{"formula": "gas-phase ligand-exchange reaction TiHI₃ + AlH₃ → TiH₂I₂ + AlH₂I", "xc": "collision-limit rate theory on PW6B95-D3(BJ)//ωB97X-D3(BJ)", "remark": "not checked against measurements; no saddle was found, and the real rate may be far lower; the pair may be trapped as a complex", "upper-bound log₁₀[k_∞(100 °C)/(cm³ molec⁻¹ s⁻¹)]": -14.3, "upper-bound log₁₀[k_∞(200 °C)/(cm³ molec⁻¹ s⁻¹)]": -12.8, "upper-bound log₁₀[k_∞(300 °C)/(cm³ molec⁻¹ s⁻¹)]": -11.9, "upper-bound log₁₀[k_∞(400 °C)/(cm³ molec⁻¹ s⁻¹)]": -11.2}
{"formula": "protolysis reaction HfF₄(g) + (CH₃)₂NNH₂(g) → Hf(CH₃N(CH₃)NH)F₃(g) + HF(g)", "xc": "collision-limit rate theory on ωB97M-V//ωB97X-D3(BJ)", "remark": "this method missed its lab check on rates; no saddle was found, and the real rate may be far lower", "upper-bound log₁₀[k_∞(100 °C)/(cm³ molec⁻¹ s⁻¹)]": -17.4, "upper-bound log₁₀[k_∞(200 °C)/(cm³ molec⁻¹ s⁻¹)]": -15.9, "upper-bound log₁₀[k_∞(300 °C)/(cm³ molec⁻¹ s⁻¹)]": -14.9, "upper-bound log₁₀[k_∞(400 °C)/(cm³ molec⁻¹ s⁻¹)]": -14.2}
{"formula": "the gas-phase ligand exchange Ga(C2H5)2F + Zn(C2H5)2 → Ga(C2H5)3 + Zn(C2H5)F", "xc": "collision-limit rate theory on ωB97M-V//ωB97X-D3(BJ)", "remark": "not checked against measurements; no saddle was found, and the real rate may be far lower", "upper-bound log₁₀[k_∞(100 °C)/(cm³ molec⁻¹ s⁻¹)]": -12.0, "upper-bound log₁₀[k_∞(200 °C)/(cm³ molec⁻¹ s⁻¹)]": -11.5, "upper-bound log₁₀[k_∞(300 °C)/(cm³ molec⁻¹ s⁻¹)]": -11.2, "upper-bound log₁₀[k_∞(400 °C)/(cm³ molec⁻¹ s⁻¹)]": -11.0}
{"formula": "gas-phase ligand-exchange reaction ZrF₄ + TiCl₄ → ZrClF₃ + TiCl₃F", "xc": "collision-limit rate theory on PBE0-D3(BJ)//ωB97X-D3(BJ)", "remark": "not checked against measurements; no saddle was found, and the real rate may be far lower", "upper-bound log₁₀[k_∞(100 °C)/(cm³ molec⁻¹ s⁻¹)]": -9.6, "upper-bound log₁₀[k_∞(200 °C)/(cm³ molec⁻¹ s⁻¹)]": -9.6, "upper-bound log₁₀[k_∞(300 °C)/(cm³ molec⁻¹ s⁻¹)]": -9.6, "upper-bound log₁₀[k_∞(400 °C)/(cm³ molec⁻¹ s⁻¹)]": -9.5}
{"formula": "abstraction reaction Al(C₂H₅)₃ + Br → Al(CH₃CH)(C₂H₅)₂ + HBr in the gas phase", "xc": "collision-limit rate theory on ωB97M-V//ωB97X-D3(BJ)", "remark": "no saddle was found, and the real rate may be far lower; the pair may be trapped as a complex", "upper-bound log₁₀[k_∞(100 °C)/(cm³ molec⁻¹ s⁻¹)]": -11.6, "upper-bound log₁₀[k_∞(200 °C)/(cm³ molec⁻¹ s⁻¹)]": -10.7, "upper-bound log₁₀[k_∞(300 °C)/(cm³ molec⁻¹ s⁻¹)]": -10.2, "upper-bound log₁₀[k_∞(400 °C)/(cm³ molec⁻¹ s⁻¹)]": -9.8}
{"formula": "gas-phase ligand-exchange reaction TiHF₃ + BH₃ → TiH₂F₂ + BH₂F", "xc": "collision-limit rate theory on PBE0-D3(BJ)//ωB97X-D3(BJ)", "remark": "not checked against measurements; no saddle was found, and the real rate may be far lower; the pair may be trapped as a complex", "upper-bound log₁₀[k_∞(100 °C)/(cm³ molec⁻¹ s⁻¹)]": -18.0, "upper-bound log₁₀[k_∞(200 °C)/(cm³ molec⁻¹ s⁻¹)]": -15.9, "upper-bound log₁₀[k_∞(300 °C)/(cm³ molec⁻¹ s⁻¹)]": -14.6, "upper-bound log₁₀[k_∞(400 °C)/(cm³ molec⁻¹ s⁻¹)]": -13.6}
{"formula": "the gas-phase insertion YCl3 + SiCl2 → Y(SiCl3)Cl2", "xc": "collision-limit rate theory on PW6B95-D3(BJ)//ωB97X-D3(BJ)", "remark": "the same calculation in ωB97M-V missed its lab check on rates; no saddle was found, and the real rate may be far lower; a species has a lower isomer; may be far slower at low pressure; the bond is only partly broken in the product", "upper-bound log₁₀[k_∞(100 °C)/(cm³ molec⁻¹ s⁻¹)]": -9.6, "upper-bound log₁₀[k_∞(200 °C)/(cm³ molec⁻¹ s⁻¹)]": -9.5, "upper-bound log₁₀[k_∞(300 °C)/(cm³ molec⁻¹ s⁻¹)]": -9.5, "upper-bound log₁₀[k_∞(400 °C)/(cm³ molec⁻¹ s⁻¹)]": -9.4}
{"formula": "insertion channel of the gas-phase GeH₂ + ScCl₃ reaction leading to Sc(GeH₂Cl)Cl₂", "xc": "collision theory for hard spheres 5 Å across", "remark": "not checked against measurements; no saddle was found, and the real rate may be far lower; may be far slower at low pressure", "upper-bound log₁₀[k_∞(100 °C)/(cm³ molec⁻¹ s⁻¹)]": -9.5, "upper-bound log₁₀[k_∞(200 °C)/(cm³ molec⁻¹ s⁻¹)]": -9.5, "upper-bound log₁₀[k_∞(300 °C)/(cm³ molec⁻¹ s⁻¹)]": -9.4, "upper-bound log₁₀[k_∞(400 °C)/(cm³ molec⁻¹ s⁻¹)]": -9.4}
{"formula": "protolysis reaction MoCl₅(g) + CH₃C(O)OH(g) → Mo(CH₃C(O)O)Cl₄(g) + HCl(g)", "xc": "collision-limit rate theory on PW6B95-D3(BJ)//ωB97X-D3(BJ) (ωB97X-V for some structures)", "remark": "the same calculation in ωB97M-V missed its lab check on rates; no saddle was found, and the real rate may be far lower", "upper-bound log₁₀[k_∞(100 °C)/(cm³ molec⁻¹ s⁻¹)]": -9.5, "upper-bound log₁₀[k_∞(200 °C)/(cm³ molec⁻¹ s⁻¹)]": -9.6, "upper-bound log₁₀[k_∞(300 °C)/(cm³ molec⁻¹ s⁻¹)]": -9.7, "upper-bound log₁₀[k_∞(400 °C)/(cm³ molec⁻¹ s⁻¹)]": -9.8}